First-principles data

According to optB88-vdW, ordered ZnS0.25Te0.75 (No. 8) has a formation energy of -0.52 eV/atom.

According to DFT (r2SCAN), ordered Mg0.75Zn0.25Pt (No. 139) has a formation energy of -0.85 eV/atom.

According to PET-OMAD-S (machine-learned potential), Mg2Ti2Pd (No. 139) has a formation energy of -0.11 eV/atom.

At the r²SCAN+SOC level, PbHg7SSe7 (No. 156) shows a formation energy of -0.27 eV/atom.

At the PET-OMAD-S (machine-learned potential) level, BaZnAgSnGe (No. 44) shows a formation energy of -0.40 eV/atom.

At the LAK level, Sc3AuIn2 (No. 123) shows a formation energy of -0.57 eV/atom.

At the PET-OMat-S (machine-learned potential) level, In3GaN2As2 (No. 35) shows a formation energy of 0.04 eV/atom.

At the PET-OMat-S (machine-learned potential) level, NbPt4 (No. 87) shows a formation energy of -0.53 eV/atom.

According to MACE-MPA-0 (machine-learned potential), BaSrIn4O8 (No. 162) has a formation energy of -1.95 eV/atom.

At the PET-OMat-S+D3(BJ) (machine-learned potential) level, ordered AlP0.25Sb0.75 (No. 115) shows a formation energy of -0.14 eV/atom.

According to rVV10, Ba4BiTeSBr (No. 119) has a formation energy of -1.78 eV/atom.

According to PET-OMat-S (machine-learned potential), Ba2Au2Ag2Sn3Ge (No. 5) has a formation energy of -0.49 eV/atom.